r2SCAN run on In4Ga3N7 (space group Cm), S substituting for N (site 6 of 7), 1 in 21 finished: lattice parameter a = 5.902 Å, b-axis length = 3.407 Å, c = 19.84 Å, average nearest-neighbor distance at the 4-coordinate dopant site = 2.477 Å, relative change in volume per atom = 3.043 %
r2SCAN run on Cu2Ga2SeTe3 (space group C2, monoclinic), mercury at the gallium position, 1 out of 8 finished: lattice parameter a = 13.27 Å, b-axis length = 5.929 Å, c = 5.924 Å, average nearest-neighbor distance at the 4-coordinate dopant site = 2.754 Å, relative change in volume per atom = 1.046 %
r2SCAN run on Ge2IrPd3Si2 (space group Pm, monoclinic) finished: lattice parameter a = 5.609 Å, b-axis length = 3.518 Å, c = 6.200 Å
r2SCAN run on Sb2Sc3Zr (space group P-4m2, tetragonal) finished: lattice parameter a = 4.239 Å, c = 7.792 Å
r2SCAN run on CdMgSe3Zn (space group Imm2, orthorhombic), aluminum at the zinc position, 1 out of 5 finished: lattice parameter a = 4.193 Å, b-axis length = 4.185 Å, c = 17.95 Å, average nearest-neighbor distance at the 4-coordinate dopant site = 2.439 Å, relative change in volume per atom = 1.474 %
HSE06 run on BeF4Sr (space group P2_1/c, monoclinic), copper at the beryllium position, 1 out of 8 finished: lattice parameter a = 5.496 Å, b-axis length = 8.276 Å, c = 8.542 Å, average nearest-neighbor distance at the 4-coordinate dopant site = 1.914 Å, relative change in volume per atom = 2.608 %
PBEsol run on Bi2O2Te (space group I4/mmm, tetragonal), ruthenium at the bismuth position, 1 out of 10 finished: lattice parameter a = 3.922 Å, c = 12.86 Å, average nearest-neighbor distance at the 4-coordinate dopant site = 2.563 Å, relative change in volume per atom = -0.459 %
PBEsol run on SeTe6Zn7 (space group R3m, rhombohedral) finished: lattice parameter a = 4.250 Å, c = 72.76 Å
r2SCAN run on CN (space group Pnnm, orthorhombic), beryllium at the nitrogen position, with 6.25% beryllium finished: lattice parameter a = 3.889 Å, b-axis length = 5.371 Å, c = 2.393 Å, average nearest-neighbor distance at the 3-coordinate dopant site = 1.686 Å, relative change in volume per atom = 1.581 %
r2SCAN run on CuPt7 (space group Fm-3m, cubic) finished: lattice parameter a = 7.812 Å; vs observed: a = 7.789 Å (kitagohaite, Ca7Ge type, powder XRD)
r2SCAN run on GaRh5Y6 (space group Immm, orthorhombic) finished: lattice parameter a = 4.855 Å, b-axis length = 6.903 Å, c = 14.63 Å, crystal density = 7.571 g/cm3, ⟨dNN⟩ = 2.960 Å, shortest nearest-neighbor distance = 2.946 Å
r2SCAN run on TiCu3O4 (space group Cm), Zn substituting for Cu (3-fold site), 1 in 9 finished: lattice parameter a = 11.69 Å, b-axis length = 2.973 Å, c = 7.215 Å, average nearest-neighbor distance at the 3-coordinate dopant site = 1.913 Å, relative change in volume per atom = 0.106 %
HSE06+D3 run on PS3Zn (space group R-3, rhombohedral) finished: lattice parameter a = 5.945 Å, c = 19.70 Å, crystal density = 3.181 g/cm3, ⟨dNN⟩ = 2.124 Å, average spacing between adjacent layers = 6.568 Å; vs observed: PS3Zn (monoclinic, C2/m): density 3.207 g/cm³ (calculated from lattice parameters, X-ray)
r2SCAN run on FeGeNa2S4 (space group I-4, tetragonal) finished: lattice parameter a = 6.292 Å, c = 9.255 Å
r2SCAN run on CoNiZn2 (space group Fm-3m), Fe substituting for Ni, 1 in 8 finished: lattice parameter a = 5.752 Å, average nearest-neighbor distance at the 8-coordinate dopant site = 2.550 Å, relative change in volume per atom = 3.408 %
r2SCAN run on Al2AuBaGe (space group I4mm, tetragonal), silicon at the germanium position, 1 out of 5 finished: lattice parameter a = 4.441 Å, c = 11.32 Å, average nearest-neighbor distance at the 5-coordinate dopant site = 2.697 Å, relative change in volume per atom = -0.608 %
r2SCAN run on Ba4BiSe2 (space group I4_1/amd, tetragonal), phosphorus at the selenium position, 1 out of 8 finished: lattice parameter a = 10.65 Å, c = 10.51 Å, average nearest-neighbor distance at the 6-coordinate dopant site = 3.203 Å, relative change in volume per atom = -0.009 %
r2SCAN run on AlB10Ta4 (space group P6/mmm, hexagonal) finished: lattice parameter a = 3.050 Å, c = 16.80 Å
r2SCAN run on majindeite (Mg2Mo3O8), indium at the molybdenum position, 1 out of 6 finished: lattice parameter a = 5.943 Å, c = 10.06 Å, average nearest-neighbor distance at the 6-coordinate dopant site = 2.127 Å
r2SCAN run on CSc3Si (space group Pm-3m, cubic), nickel at the silicon position, 1 out of 7 finished: lattice parameter a = 4.423 Å, average nearest-neighbor distance at the 12-coordinate dopant site = 3.071 Å, relative change in volume per atom = 0.314 %
r2SCAN run on Ga2LaPdRh (space group P4/nmm, tetragonal) finished: lattice parameter a = 4.367 Å, c = 10.05 Å, crystal density = 8.450 g/cm3, ⟨dNN⟩ = 2.659 Å, shortest nearest-neighbor distance = 2.489 Å
PBEsol run on EuMg2Sb2 (space group P-3m1), As substituting for Sb, 16.7% As finished: lattice parameter a = 4.620 Å, c = 7.442 Å, average nearest-neighbor distance at the 7-coordinate dopant site = 2.912 Å, relative change in volume per atom = -2.912 %
r2SCAN run on MoSi2-type PdTi2, platinum at the palladium position, with 11.1% platinum finished: lattice parameter a = 3.105 Å, c = 9.909 Å, average nearest-neighbor distance at the 8-coordinate dopant site = 2.727 Å, relative change in volume per atom = -0.083 %
PBEsol run on UNi2Ge2 (space group I4/mmm), Nb substituting for U, 1 in 6 finished: lattice parameter a = 3.944 Å, c = 9.731 Å, average nearest-neighbor distance at the 16-coordinate dopant site = 3.062 Å, relative change in volume per atom = -1.689 %